Computed values

Task: estimate the PBEsol result for SrHSI in P63mc.
Answer: lowest ω_opt(Γ) (< 0 if imaginary) 39.11 1/cm, mean high-frequency relative permittivity 3.719, orientationally averaged refractive index in the long-wavelength limit 1.929 and birefringence n_∥ − n_⊥ relative to the optic axis -0.023

Task: estimate the PBEsol result for SnZn2SiO6 in #146.
Answer: lowest ω_opt(Γ) (< 0 if imaginary) 113.1 1/cm, mean high-frequency relative permittivity 4.353, orientationally averaged refractive index in the long-wavelength limit 2.086 and birefringence n_∥ − n_⊥ relative to the optic axis -0.078

Task: estimate the PBEsol result for NiAu2CuSn2 in Immm (+0.75% uniaxial strain along [001]).
Answer: lowest ω_opt(Γ) (< 0 if imaginary) 52.91 1/cm

Task: estimate the PBEsol result for cristobalite-type BAsO4 (biaxially strained by +2.4% in the (110) plane, cell otherwise fixed).
Answer: lowest ω_opt(Γ) (< 0 if imaginary) 186.4 1/cm

Q: What does PBEsol give for SnIn2 in #12?
A: The lowest ω_opt(Γ) (< 0 if imaginary) is 45.26 1/cm.

Task: estimate the PBEsol result for AgLaBaS3 in #63 (+3% uniaxial strain parallel to [001]).
Answer: lowest ω_opt(Γ) (< 0 if imaginary) 48.93 1/cm

Task: estimate the PBEsol result for cubic perovskite BaMoO3 in Pm-3m (-2% uniaxial strain along [111]).
Answer: lowest ω_opt(Γ) (< 0 if imaginary) 135.7 1/cm

Q: What does SevenNet-l3i5 (machine-learned potential) give for PdBa2O4 in #65?
A: The lowest ω_opt(Γ) (< 0 if imaginary) is 66.85 1/cm.

Q: What does r2SCAN+D3(BJ) give for BiSbSTeSe in #8 (biaxially strained by +2% in the (100) plane, cell otherwise fixed)?
A: The lowest ω_opt(Γ) (< 0 if imaginary) is -46.07 1/cm.

Q: What does PET-MAD-S 1.6 (machine-learned potential) give for WTaGeSi3 in #99?
A: The lowest ω_opt(Γ) (< 0 if imaginary) is 133.0 1/cm.

Q: What does LDA give for alpha-InCuSe2 (+2.4% isotropic strain within the (110) plane)?
A: The lowest ω_opt(Γ) (< 0 if imaginary) is 61.42 1/cm.

Task: estimate the PET-OMat-S (machine-learned potential) result for CuNiWTa in #47.
Answer: lowest ω_opt(Γ) (< 0 if imaginary) 78.75 1/cm